{"formula": "interstitial H near the interface of Al2O3 on Si(001)", "case": "0.8 Å into the Si from interface 1, the upper (001) face of Si against Al2O3, bonded to 1 O at charge +1, bonded to 1 Si at charge -1", "xc": "HSE06 hybrid DFT", "remark": "one site in one model; one charge is only metastable; its rebonding leaves an atom further out short of a bond; its depth differs with its charge; this method missed its lab check; includes rebonding", "mass-weighted structural difference between the equilibrium geometries in charge states +1 and -1 [amu^½ Å]": 10.0}
{"formula": "reaction MoCp(CO)(NO)* → MoCp(CO)* + NO* on Mo(111)", "xc": "harmonic transition-state theory on optB88-vdW//rev-vdW-DF2", "remark": "the same calculation in rev-vdW-DF2 missed its lab check on barriers; an adsorbate's ring lies on the surface, and has nearly left its metal; the saddle has no imaginary mode on a rigid slab", "base-10 logarithm of the per-site reverse rate constant in s⁻¹ at 300 °C and unit coverages": 9.5}
{"formula": "interstitial Mn in a-SiN:H with 20 at.% H", "case": "q = +2, midgap Fermi level, mean over the most stable site in each supercell", "xc": "r2SCAN meta-GGA", "remark": "not checked against measurements; the glass is a bond-switching model; the guest binds to a flaw of the glass in some cells", "dissolution energy relative to bulk Mn [eV]": 1.74, "incorporation energy relative to an isolated Mn atom [eV]": -1.48}
{"formula": "a Si dangling bond (backed by one Ge, one O and one Si) with Sb in place of the Si near the interface of SiO2 on Si0.5Ge0.5(001) strained to Si", "case": "0.7 Å into the Si0.5Ge0.5 from interface 2", "xc": "HISS", "remark": "one site in one model; shallow levels aren't counted", "charge state stable throughout the band gap of Si0.5Ge0.5 [e]": 0.00}
{"formula": "a-In–Ga–Zn–O with cation ratio In:Ga:Zn = 1:3:2", "case": "Ga atom (bonded to 4 O; 3.28 Å from the defect) at an O vacancy (charge +2; the missing O was bonded to 2 Ga and 1 Zn; nearest metals Ga at 1.9 Å, Zn at 2.6 Å, Ga at 2.6 Å, Ga at 3.3 Å and Zn at 3.4 Å)", "xc": "LAK on r²SCAN geometries", "remark": "such values missed their lab check; a learned potential made the glass", "NQCC C_Q for Ga-71 [MHz]": -18.1}
{"formula": "AlP (F-43m) with Si on 6.25% of the Al sites (1.5×10²¹ cm⁻³)", "case": "periodic array of neutral dopants, at the undoped r2SCAN lattice, no spin-orbit coupling", "xc": "r2SCAN meta-GGA", "remark": "the same calculation in HSE06 missed its lab check", "optical mass m_opt of the unperturbed host bands filled to the same electron concentration [m_0]": 0.458, "unscreened plasma energy E_p for an equal density of conduction electrons in the frozen band structure of the undoped crystal [eV]": 2.14}
{"formula": "interstitial C near the interface of SiO2 on 4H-SiC(1-100)", "case": "6.2 Å into the 4H-SiC from interface 2, bonded to 1 C + 2 Si at charge +2, bonded to 4 Si at charge -2, Fermi level at the VBM of 4H-SiC, against graphite", "xc": "HSE06 hybrid DFT", "remark": "one site in one model; its depth differs with its charge; not checked against measurements", "E_form(q = -1) [eV]": 8.77}
{"formula": "BN", "sg": "F-43m", "case": "Cu on B's site, charge 0, spin 1, about C2v symmetry, nucleus: N with 3 B at 1.53 to 1.54 Å and 1 Cu at 1.82 Å, 1.82 Å from the atom with the most spin, mean of 2 alike", "xc": "DD-PBE0 on HSE06 geometries", "¹⁴N isotropic hyperfine coupling constant [MHz]": 11.2, "axial part b of the ¹⁴N hyperfine interaction (A∥ = a_iso + 2b) [MHz]": 9.04, "¹⁴N nuclear quadrupole coupling constant [MHz]": 0.88, "∫(ρ↑ − ρ↓) dV over the atom's Voronoi cell [electrons]": 0.315}